Calculated properties

| compound | symmetry | case | theory | remark | peak τ-scaled power factor σS²/τ at room temperature [×10¹⁰ W/(m K² s)] | peak τ-scaled power factor σS²/τ at 600 K [×10¹⁰ W/(m K² s)] | peak τ-scaled power factor σS²/τ at 900 K [×10¹⁰ W/(m K² s)] |
|---|---|---|---|---|---|---|---|
| ScRhSi2 | Pnma, no. 62 | p-type transport | r2SCAN + SOC | The undoped crystal's own electrons and holes change the coefficient by 10 μV/K or more up to 10²¹ per cm³ at 300 K, up to 10²¹ at 600 K and up to 10²¹ at 900 K, and the second set's often at heavier doping and lower temperature too. Those values hang on the overlap, and on giving electrons and holes the same relaxation time. HSE06 gives these bands no gap | 0.043 | 0.49 | 1.2 |